Simulation summary

Crystal & Space group & Case & Method & Remark & Work function [eV] \\
\hline
tetragonal PtAg3Zn4(110) & P4/mmm, #123 & t_film = 4.1 Å & HSE06 & doubtful & 4.35 \\
HfTi2Te6 & - & vanadium incorporated on the Ti sublattice in a sheet, 1 of 8 replaced & r²SCAN+rVV10 & - & 5.17 \\
monoclinic ZrNbO4(001) & C2/m, #12 & t_film = 19.2 Å & PBEsol & doubtful: a missing or small moment may come from starting with too little spin, or none & 2.59 \\
hexagonal LaHfGe3(11-20) & P63/mmc, #194 & t_film = 12.8 Å & PBEsol & - & 4.21 \\
SrMg6La5 & Immm & (001) surface, 8.4 Å film & PBEsol & - & 3.37 \\
LaTi2Ga4 & - & (100) film, about 14 Å thick (on the ordered crystal's own axes) & r2SCAN & - & 4.34 \\
Hf2PtSe4Te2 & - & Sb incorporated on the Te sublattice (next to 2 Hf and 1 Pt) in a sheet, 1 of 10 replaced & PBEsol & doubtful & 4.64 \\
tetragonal Ni5SnSe2 & I4/mmm, #139 & isolated sheet, 1L nanosheet & r²SCAN+rVV10 & - & 4.89 \\
tetragonal Pd2NiAu(110) & P4/mmm, #123 & t_film = 5.9 Å & r2SCAN & - & 4.97 \\
Au8Sn & I4/mmm & (001) surface, 8.2 Å film & r2SCAN & - & 4.92 \\
monoclinic BiTeS(110) & C2/m, #12 & t_film = 12.3 Å & PBEsol & - & 4.36 \\
tetragonal BaCaSb(100) & P4/nmm, #129 & t_film = 7.4 Å & vdW-DF3-opt1 & - & 2.98 \\
monoclinic PtNi2(100) & C2/m, #12 & t_film = 7.7 Å & PBEsol & - & 4.90 \\
TiPtAuCu & I-4m2 & (100) surface, 5.8 Å film & HSE06 & - & 4.83 \\
Ag6Al & - & (101)-oriented film, ~9 Å thick ({771} of the parent cubic lattice), outermost Ag replaced by Cu & HSE06 & - & 4.11 \\
monoclinic Y6AuAg5(001) & P2/m, #10 & t_film = 7.6 Å & PBEsol & - & 3.33 \\